{"compound": "GeSi5C6", "space_group": "P31m", "system": "(21-30) surface", "method": "r²SCAN+rVV10", "surface energy [J m⁻²]": 2.90}
{"compound": "V5Si16", "space_group": "C2", "method": "r2SCAN", "magnetization M [Bohr magnetons per atom]": 0.00}